r2SCAN ΔSCF predicts that Pb on Al's site in alpha-Al2O3 in R-3c (charge -1, atom: Pb with 6 O at 2.19 to 2.47 Å, part of the defect) (remark: such values missed their lab check, which had only other elements; the frozen core may make Pb's shifts too large) has a Pb 4f core-level binding energy shift relative to substitutional Pb on the Al site in charge state +1 of -2.68 eV, an initial-state contribution to the Pb 4f core-level shift relative to substitutional Pb on the Al site in charge state +1 of -2.83 eV and a core-hole screening contribution to the Pb 4f binding-energy shift with respect to substitutional Pb_Al with charge +1 of 0.15 eV.